Calculated properties

We ran transition-state theory on r²SCAN+rVV10 on the reaction O-H* + HfCp(OMe)3 → O-Hf(C5H5)(OMe)2* + MeOH (HfCp(OMe)3 = (cyclopentadienyl)trimethoxohafnium) at a full inhibitor layer of bis(dimethylamino)dimethylsilane (bound by SiMe2(NMe2)2 + H* → SiC4H12N* + C2H7N; 2.1 per nm²) on amorphous SiO2 with 4.1 OH per nm² (1.45 nm² cell, gas at 10 Pa) (remark: not checked against measurements; one patch of a glass that a learned potential made; the slab has a lower form; with estimated vibrations) and found that its Arrhenius activation energy of the reaction from the adsorbed state (250 °C) is 0.56 eV, its log10 of the prefactor of the reaction from the adsorbed state in s⁻¹ (250 °C) is 8.3, its log10 of the rate constant of the reaction from the adsorbed state in s⁻¹ (250 °C) is 3.0, its log10 of the reverse rate constant in s⁻¹ (250 °C) is 7.3 and its log10 of the reaction probability per collision (250 °C) is -9.1.